hybrid DFT (HSE06) run on In on Se's site in free-standing monolayer 2H-MoSe2 (remark: such sites, shapes and spins missed their lab check) finished: nearest-neighbour In–Mo distance in charge state -1 = 3.29 angstrom, net Bader charge of In in the -1 charge state = 0.41 e